Computed values

SCAN run on Ag2TiCrS4 [P2/m, #10] (remark: doubtful) finished: magnetic moment = 0.25 μB/atom